First-principles data

Formula	Method	Segregation energy at the deepest site [eV]	Volume added per dissolved atom [Å³]
platinum containing dissolved boron at 900 kelvin	r²SCAN	-1.16	9.26